{"compound": "InGaZnO4 (amorphous)", "system": "O atom (bonded to 1 Ga and 3 Zn; 2.77 Å from the defect) at an O vacancy holding one H (charge +1; as H on metal; the missing O was bonded to 3 In and 1 Zn; nearest metals Zn at 1.9 Å, In at 2.0 Å, In at 2.4 Å, In at 2.4 Å and Ga at 3.5 Å)", "method": "r2SCAN meta-GGA", "remark": "not checked against measurements; a learned potential made the glass; without the cell's charged background, about 0.2 eV higher per unit of positive charge; with the core hole its sign may differ", "initial-state chemical shift of the O 1s binding energy from its mean in the defect-free film [eV]": 1.10, "initial-state ΔBE(O 1s) vs. the same atom without the defect [eV]": 0.10}